Computed values

hybrid DFT (HSE06) run on LaPd2Ge [Pnma] finished: density of states within about 0.4 eV of the Fermi level = 0.319 states/eV per atom
DFT (r2SCAN) run on Ag2CdSiSSe3 [Cm], Cu substituting for Cd, 1 in 4 finished: lattice constant a = 7.982 Å, lattice constant b = 8.102 Å, lattice constant c = 7.177 Å, mean distance from the doped site to its 4 nearest neighbours = 2.428 Å, change in volume per atom = -2.321 %
DFT-PBEsol run on AgCu3 [R-3m, no. 166], (11-20)-oriented surface, 4.0 Å slab finished: density of states within about 0.2 eV of the Fermi level = 0.347 states/eV per atom
hybrid DFT (HSE06) run on NiNbGe2 [P4/nmm, no. 129], (101)-oriented surface, 10.1 Å slab (remark: doubtful: it includes the strain energy of another functional's geometry) finished: surface energy = 2.02 J/m2